First-principles data

With r2SCAN+rVV10, we obtain for the band of the O-H stretch of OH bonded to Si (one mode per cell) at the reacting site after the step (O)2Hf(NEtMe)2* + H2O → (O)2Hf(NEtMe)(OH)* + HNEtMe (earlier: Hf(NEtMe)4 binds at O-H and loses NEtMe as HNEtMe, then the grafted group loses NEtMe as HNEtMe to another O-H) on amorphous SiO₂ surface with 4.1 OH groups per nm² (slab model with a cell area of 1.5 nm²) (remark: one small patch, and a learned potential made the glass; the product may have lower forms) an average interatomic distance in the bonds that stretch of 0.962 angstrom and a Cartesian force constant of the bonded pair projected onto the bond axis of 49.2 eV/Å².